First-principles data

* BH2Cl adsorbed on Mo(110): rev-vdW-DF2 adsorption zero-point energy difference, adsorbed minus free state 0.03 eV, adsorbate net charge from Bader charge analysis -0.76 e, ΔΦ upon adsorption (1 adsorbate per 1.12 nm²) -0.11 eV, highest harmonic vibrational frequency of the adsorbate 1990 cm⁻¹
* HCN on the (111) surface of copper: rev-vdW-DF2 adsorption zero-point energy difference, adsorbed minus free state 0.03 eV, adsorbate net charge from Bader charge analysis -0.04 e, ΔΦ upon adsorption (1 adsorbate per 0.9 nm²) -1.46 eV, highest harmonic vibrational frequency of the adsorbate 3351 cm⁻¹
* cyclo[C(CH2CH3)(SiH3)CHCHCHCH] adsorbed on Ni/Si-terminated NiSi(111): rev-vdW-DF2 (remark: some starts fell apart, so it may be short-lived) adsorption zero-point energy difference, adsorbed minus free state -0.01 eV, adsorbate net charge from Bader charge analysis -1.86 e, ΔΦ upon adsorption (1 adsorbate per 1.16 nm²) -0.38 eV, highest harmonic vibrational frequency of the adsorbate 3013 cm⁻¹
* PF$_3$ on the (111) surface of iridium: rev-vdW-DF2 adsorption zero-point energy difference, adsorbed minus free state 0.06 eV, adsorbate net charge from Bader charge analysis 0.15 e, ΔΦ upon adsorption (1 adsorbate per 1.03 nm²) -0.09 eV, highest harmonic vibrational frequency of the adsorbate 846 cm⁻¹